Computed values

| Formula | Space group | System | Theory | Remark | Electron effective mass m* [m_0] |
|---|---|---|---|---|---|
| Cd$_{4}$Mg$_{2}$Se$_{3}$STe$_{2}$ | C2 | - | r2SCAN meta-GGA | - | 0.15 |
| Cu2MgSiSe2Te2 | C2 | - | r2SCAN meta-GGA | - | 0.16 |
| Ag$_{3}$In$_{2}$GaO$_{6}$ | C2/m | - | DFT (PBEsol) | - | 0.30 |
| AuZrAsO$_{5}$ | C2/c | - | DFT (PBEsol) | - | 0.73 |
| CsNa$_{2}$SbO$_{4}$ | I$\bar{4}$2m | - | DFT (PBEsol) | - | 0.43 |
| Na2Li2SnO4 | C2/m | - | r2SCAN+D3(BJ)-ATM | - | 0.40 |
| CuAgSi$_{2}$N$_{2}$O$_{2}$ | Pm | - | HSE06 hybrid DFT | - | 0.41 |
| ScAlBi$_{2}$O$_{6}$ | Cm | - | r2SCAN+D3(BJ) | - | 0.85 |
| Cd2SiTe4 | I-42m | - | DFT-LDA | - | 0.75 |
| Ca$_{2}$CdO$_{3}$ | Immm | - | OFR2 | - | 0.34 |
| SrZrP$_{2}$O$_{8}$ | C2/m | - | DFT (PBEsol) | - | 1.74 |
| LiAlS$_{2}$ | P$\bar{3}$m1 | - | HSE06 hybrid DFT | - | 0.42 |
| MgCdSn$_{2}$Sb$_{4}$ | I$\bar{4}$ | - | r2SCAN meta-GGA | - | 0.03 |
| Cs$_{2}$NaLiSe$_{2}$ | P$\bar{4}$m2 | - | TASK | - | 0.64 |
| LuAuO$_{2}$ | P6$_{3}$/mmc | - | r2SCAN+D3(BJ) | - | 0.61 |
| Mg$_{4}$ZnCdS$_{6}$ | C2/m | - | WC | doubtful | 0.30 |
| Cd$_{6}$S$_{3}$Se$_{2}$Te | P31m | - | DFT (PBEsol) | - | 0.08 |
| KRb4CuO2Se | No. 123 | - | vdW-DF3-opt1 | - | 0.53 |
| Sn3GeS4 | Pm | - | r2SCAN meta-GGA | - | 0.31 |
| K$_{2}$Mg$_{2}$AsP | P4mm | 1/1 superlattice | DFT (PBEsol) | - | 0.17 |
| CdHg3S2Te2 | Amm2 | - | TASK | - | 0.04 |
| Na$_{2}$PtI$_{6}$ | R$\bar{3}$ | - | r2SCAN+D3(BJ) | - | 1.58 |
| CaMg$_{2}$N$_{2}$O$_{8}$ | P$\bar{3}$ | - | r2SCAN meta-GGA | - | 0.57 |
| KCdP | P6$_{3}$/mmc | - | r2SCAN meta-GGA | - | 0.08 |